Calculated properties

| Compound | Space group | Case | Theory | Remark | Computed energy gap [eV] | expt. |
|---|---|---|---|---|---|---|
| Bi1 Cd1 Li2 Mg1 Sb1 | #25 | under +3.6% shear between [001] and [100] | AM05 | - | 0.2 | - |
| Ge1 Si1 | #51 | - | LAK | - | 0.9 | Si0.5Ge0.5 (alloy, amorphous): optical gap 1.45 eV (film, hydrogenated a-Si,Ge:H, about 50 at.% Ge, glow discharge, Tauc plot) |
| Ag1 As2 Ga3 Te2 | #115 | - | B3PW91 | - | 1.0 | - |
| Ba3Sr3As4P2 | P-62m | - | rSCAN | - | 0.6 | - |
| InAlPAs | R3m | at 2 GPa | TPSSh | - | 2.0 | - |
| C3 Nb2 Ta1 | #71 | - | DFT-LDA | - | 0.0 | - |
| Au2 Ca1 Pb2 Sc1 | #164 | - | DFT-LDA | doubtful: it relaxed to a cell whose proportions differ from the given one's by over 8% | 0.0 | - |
| C1 N1 Nb4 P2 | #164 | - | HSE12 | - | 0.0 | - |
| Mg1 Se3 Te2 Zn4 | #8 | - | PBEsol+D3 | - | 1.1 | - |
| Cs1 I4 K2 Rb1 | #10 | - | BEEF-vdW | - | 3.8 | - |
| Cs2 O5 Ti2 | #12 | - | DD-r2SCANH | - | 6.5 | - |
| Ge2 S3 Sb1 Sc1 Se2 | #8 | - | DFT (PBEsol) | - | 0.7 | - |
| Be1 C1 N2 | #122 | - | BLYP | - | 4.5 | - |
| Ge1 Se4 Sn3 | #8 | - | HSE06 hybrid DFT | - | 1.2 | - |
| Hg5 Mg1 Se4 Te2 | #157 | - | B3PW91 | - | 0.6 | - |
| Hg1 Mg3 Se3 Te1 | #160 | - | r2SCAN meta-GGA | - | 1.5 | - |
| Nb2RuMo4 | R3m | - | HSEsol | - | 0.0 | - |
| Au1 Ba1 In3 | #107 | - | PBEsol+D3(BJ) | - | 0.0 | - |
| Y2In2GaN5 | R-3m | - | r2SCANh | - | 2.3 | - |
| Al1 In1 N3 Sc1 | #156 | pressure: 8 GPa | LDA (VWN) | - | 1.6 | - |
| Cu4 Hf1 W1 | #216 | in the unit cell of HfWZn4 | DFT-LDA | - | 0.0 | - |
| Au3 Pb1 Sr2 | #166 | in the unit cell of Sr2Au3Ge | optB88-vdW | - | 0.0 | - |
| S2 Se1 Zn3 | #160 | under biaxial strain of +4.5% in the (0001) plane, other dimensions fixed | optPBE-vdW | - | 1.2 | - |
| CuPd2Al4 | Cmmm | - | r2SCAN+SOC | - | 0.0 | - |